Computed values

We ran r²SCAN+rVV10 shifted to the HSE06 gap on Cs2YGaI6 (Fm-3m, cubic) and found that its direct absorption onset at α = 10 μm⁻¹ is 3.96 eV, its α at 589 nm (direct transitions only) is 0.00 per μm and its maximum theoretical PV efficiency for a 0.5-micrometer-thick absorber (direct absorption only) is 2.1 %.

When Ti3PdC (Cmcm) is calculated with r²SCAN, the E_form is -0.69 eV/atom.

We ran r²SCAN+U on Ca5MnO6 (C2/m, monoclinic) and found that its mean Bader basin volume V_Bader of Ca is 11.4 Å3, its mean Bader basin volume V_Bader of Mn is 11.1 Å3 and its mean Bader basin volume V_Bader of O is 15.2 Å3.

When CaMg4V3O12 (Cc, monoclinic) is calculated with HSE, the largest sphere-integrated V moment magnitude is 0.75 μB.

When ScHfPd2Al4 (Amm2, orthorhombic) is calculated with r²SCAN, the Re εr at 633 nm wavelength is -1.5 and the ε2 at 633 nm is 21.

When LiCrHfS4 (Imma, orthorhombic) is calculated with r²SCAN, the magnetization M is 0.00 μ_B/atom.

When cubic cesium cadmium trichloride (Pm-3m, cubic) is calculated with r²SCAN+rVV10, the mean Bader basin volume V_Bader of Cs is 36.6 Å3, the mean Bader basin volume V_Bader of Cd is 15.4 Å3 and the mean Bader basin volume V_Bader of Cl is 30.0 Å3.

When KIn4 (I4/mmm, tetragonal) is calculated with r²SCAN, the hyperbolic bandwidth is 0.00 eV and the average imaginary part of the interband relative permittivity (800–2500 nm) is 21.